Calculated properties

Within DFT-r2SCAN, NiScP (P2₁/m) is found to have a states at the Fermi level per eV per atom of its element (Sc 3d) of 0.23, a states at the Fermi level per eV per atom of its element (Ni 3d) of 0.20 and a states at the Fermi level per eV per atom of its element (P 3p) of 0.071.

Within DFT-r2SCAN, Ni₇TaP₂ (I4/mmm) is found to have a states at the Fermi level per eV per atom of its element (Ta 5d) of 1.52, a states at the Fermi level per eV per atom of its element (Ni 3d) of 0.62 and a states at the Fermi level per eV per atom of its element (P 3p) of 0.41.

Within DFT-r2SCAN, Sn₄Ga₃CaBa₂ (P4̄m2) is found to have a states at the Fermi level per eV per atom of its element (Ba 5d) of 0.38, a states at the Fermi level per eV per atom of its element (Ca 3d) of 0.36, a states at the Fermi level per eV per atom of its element (Ga 4s) of 0.18, a states at the Fermi level per eV per atom of its element (Ga 4p) of 0.34, a states at the Fermi level per eV per atom of its element (Sn 5s) of 0.093 and a states at the Fermi level per eV per atom of its element (Sn 5p) of 0.35.

Within DFT-r2SCAN, Ga₃Ag₆Ba₂ (P6̄2m) is found to have a states at the Fermi level per eV per atom of its element (Ba 5d) of 0.86, a states at the Fermi level per eV per atom of its element (Ag 4d) of 0.069, a states at the Fermi level per eV per atom of its element (Ga 4s) of 0.052 and a states at the Fermi level per eV per atom of its element (Ga 4p) of 1.23.

Within DFT-r2SCAN, Rh₉YCa₂ (R3̄m) is found to have a states at the Fermi level per eV per atom of its element (Ca 3d) of 0.14, a states at the Fermi level per eV per atom of its element (Y 4d) of 0.32 and a states at the Fermi level per eV per atom of its element (Rh 4d) of 1.03.

Within DFT-r2SCAN, NiLaSi (P6̄m2) is found to have a states at the Fermi level per eV per atom of its element (La 5d) of 0.55, a states at the Fermi level per eV per atom of its element (La 4f) of 0.083, a states at the Fermi level per eV per atom of its element (Ni 3d) of 0.72 and a states at the Fermi level per eV per atom of its element (Si 3p) of 0.68.

Ti4BBi2 (I4/m) was studied in DFT-r2SCAN, where its states at the Fermi level per eV per atom of its element (Ti 3d) equals 0.79, its states at the Fermi level per eV per atom of its element (B 2p) equals 0.029, its states at the Fermi level per eV per atom of its element (Bi 6s) equals 0.009 and its states at the Fermi level per eV per atom of its element (Bi 6p) equals 0.19.

Al₄Cu₂Sc₅ (Pbam) was studied in DFT-r2SCAN, where its states at the Fermi level per eV per atom of its element (Sc 3d) equals 0.88, its states at the Fermi level per eV per atom of its element (Cu 3d) equals 0.11 and its states at the Fermi level per eV per atom of its element (Al 3p) equals 0.24.

Within DFT-r2SCAN, BaPdZn (P63/mmc) is found to have a states at the Fermi level per eV per atom of its element (Ba 5d) of 0.65, a states at the Fermi level per eV per atom of its element (Pd 4d) of 0.12 and a states at the Fermi level per eV per atom of its element (Zn 3d) of 0.005.

Within DFT-r2SCAN, Zr₆CP₂ (C2/m) is found to have a states at the Fermi level per eV per atom of its element (Zr 4d) of 0.84, a states at the Fermi level per eV per atom of its element (C 2p) of 0.089 and a states at the Fermi level per eV per atom of its element (P 3p) of 0.078.

Within DFT-r2SCAN, Pd₂NiY₃ (P2₁/m) is found to have a states at the Fermi level per eV per atom of its element (Y 4d) of 0.86, a states at the Fermi level per eV per atom of its element (Ni 3d) of 0.29 and a states at the Fermi level per eV per atom of its element (Pd 4d) of 0.11.

Within DFT-r2SCAN, BaCaAg2Au2 (P-3m1) is found to have a states at the Fermi level per eV per atom of its element (Ba 5d) of 0.42, a states at the Fermi level per eV per atom of its element (Ca 3d) of 0.23, a states at the Fermi level per eV per atom of its element (Ag 4d) of 0.021 and a states at the Fermi level per eV per atom of its element (Au 5d) of 0.035.

Al₃CuCa (Pnma) was studied in DFT-r2SCAN, where its states at the Fermi level per eV per atom of its element (Ca 3d) equals 0.34, its states at the Fermi level per eV per atom of its element (Cu 3d) equals 0.069 and its states at the Fermi level per eV per atom of its element (Al 3p) equals 0.23.

Sc3Pd5In (P63/mcm) was studied in DFT-r2SCAN, where its states at the Fermi level per eV per atom of its element (Sc 3d) equals 0.61, its states at the Fermi level per eV per atom of its element (Pd 4d) equals 0.13, its states at the Fermi level per eV per atom of its element (In 5s) equals 0.061 and its states at the Fermi level per eV per atom of its element (In 5p) equals 0.39.

Within DFT-r2SCAN, InNi₄La₂P₃ (P4̄m2) is found to have a states at the Fermi level per eV per atom of its element (La 5d) of 0.42, a states at the Fermi level per eV per atom of its element (La 4f) of 0.084, a states at the Fermi level per eV per atom of its element (Ni 3d) of 0.53, a states at the Fermi level per eV per atom of its element (In 5s) of 0.085, a states at the Fermi level per eV per atom of its element (In 5p) of 0.28 and a states at the Fermi level per eV per atom of its element (P 3p) of 0.29.

Within DFT-r2SCAN, Ru₃Nb₁₃ (Amm2) is found to have a states at the Fermi level per eV per atom of its element (Nb 4d) of 0.54 and a states at the Fermi level per eV per atom of its element (Ru 4d) of 0.43.

Within DFT-r2SCAN, Ni₂BaGe₂ (Cmcm) is found to have a states at the Fermi level per eV per atom of its element (Ba 5d) of 0.19, a states at the Fermi level per eV per atom of its element (Ni 3d) of 0.39, a states at the Fermi level per eV per atom of its element (Ge 4s) of 0.033 and a states at the Fermi level per eV per atom of its element (Ge 4p) of 0.23.

Within DFT-r2SCAN, Pd₂Mg₈Si (C2/m) is found to have a states at the Fermi level per eV per atom of its element (Pd 4d) of 0.090 and a states at the Fermi level per eV per atom of its element (Si 3p) of 0.36.

Nb₃ZrMg₄N₈ (R3̄m) was studied in DFT-r2SCAN, where its states at the Fermi level per eV per atom of its element (Zr 4d) equals 0.30, its states at the Fermi level per eV per atom of its element (Nb 4d) equals 0.80 and its states at the Fermi level per eV per atom of its element (N 2p) equals 0.14.

Within DFT-r2SCAN, Zr₂MgSc (P4mm) is found to have a states at the Fermi level per eV per atom of its element (Sc 3d) of 1.15 and a states at the Fermi level per eV per atom of its element (Zr 4d) of 1.21.

AuTi₄C₂ (Cmcm) was studied in DFT-r2SCAN, where its states at the Fermi level per eV per atom of its element (Ti 3d) equals 0.72, its states at the Fermi level per eV per atom of its element (Au 5d) equals 0.15 and its states at the Fermi level per eV per atom of its element (C 2p) equals 0.073.

Au₄NiSc₅ (P4/mmm) was studied in DFT-r2SCAN, where its states at the Fermi level per eV per atom of its element (Sc 3d) equals 0.69, its states at the Fermi level per eV per atom of its element (Ni 3d) equals 0.48 and its states at the Fermi level per eV per atom of its element (Au 5d) equals 0.088.

Ba2CeFeO6 (Fm-3m) was studied in r²SCAN+U, where its states at the Fermi level per eV per atom of its element (Ba 5d) equals 0.004, its states at the Fermi level per eV per atom of its element (Ce 5d) equals 0.037, its states at the Fermi level per eV per atom of its element (Ce 4f) equals 0.28, its states at the Fermi level per eV per atom of its element (Fe 3d) equals 0.37 and its states at the Fermi level per eV per atom of its element (O 2p) equals 0.22.

Within DFT-r2SCAN, Sn₃InZr₅ (P6₃/mcm) is found to have a states at the Fermi level per eV per atom of its element (Zr 4d) of 0.88, a states at the Fermi level per eV per atom of its element (In 5s) of 0.010, a states at the Fermi level per eV per atom of its element (In 5p) of 0.37, a states at the Fermi level per eV per atom of its element (Sn 5s) of 0.011 and a states at the Fermi level per eV per atom of its element (Sn 5p) of 0.14.

AlZn₂Pt₂PdHf₃ (Amm2) was studied in DFT-r2SCAN, where its states at the Fermi level per eV per atom of its element (Hf 5d) equals 0.70, its states at the Fermi level per eV per atom of its element (Pd 4d) equals 0.14, its states at the Fermi level per eV per atom of its element (Pt 5d) equals 0.15, its states at the Fermi level per eV per atom of its element (Zn 3d) equals 0.008 and its states at the Fermi level per eV per atom of its element (Al 3p) equals 0.41.

AgSn2Se4 (Fd-3m) was studied in r²SCAN+rVV10, where its states at the Fermi level per eV per atom of its element (Ag 4d) equals 0.070, its states at the Fermi level per eV per atom of its element (Sn 5s) equals 0.48, its states at the Fermi level per eV per atom of its element (Sn 5p) equals 0.034 and its states at the Fermi level per eV per atom of its element (Se 4p) equals 0.45.

Sn₂Pd₈B (Immm) was studied in DFT-r2SCAN, where its states at the Fermi level per eV per atom of its element (Pd 4d) equals 0.24, its states at the Fermi level per eV per atom of its element (Sn 5s) equals 0.088, its states at the Fermi level per eV per atom of its element (Sn 5p) equals 0.40 and its states at the Fermi level per eV per atom of its element (B 2p) equals 0.36.

Within DFT-r2SCAN, MnMgP (P4/nmm) is found to have a states at the Fermi level per eV per atom of its element (Mn 3d) of 0.73 and a states at the Fermi level per eV per atom of its element (P 3p) of 0.19.

Cd₃Tm (Cmcm) was studied in DFT-r2SCAN, where its states at the Fermi level per eV per atom of its element (Tm 5d) equals 0.92 and its states at the Fermi level per eV per atom of its element (Cd 4d) equals 0.009.

Within DFT-r2SCAN, Zn₂PtCa (Pnma) is found to have a states at the Fermi level per eV per atom of its element (Ca 3d) of 0.44, a states at the Fermi level per eV per atom of its element (Pt 5d) of 0.17 and a states at the Fermi level per eV per atom of its element (Zn 3d) of 0.009.

RhSc₂Y (Cmcm) was studied in DFT-r2SCAN, where its states at the Fermi level per eV per atom of its element (Y 4d) equals 1.21, its states at the Fermi level per eV per atom of its element (Sc 3d) equals 1.06 and its states at the Fermi level per eV per atom of its element (Rh 4d) equals 0.20.

Within DFT-r2SCAN, GaNb₃CN (P3̄m1) is found to have a states at the Fermi level per eV per atom of its element (Nb 4d) of 0.61, a states at the Fermi level per eV per atom of its element (Ga 4s) of 0.029, a states at the Fermi level per eV per atom of its element (Ga 4p) of 0.14, a states at the Fermi level per eV per atom of its element (C 2p) of 0.073 and a states at the Fermi level per eV per atom of its element (N 2p) of 0.16.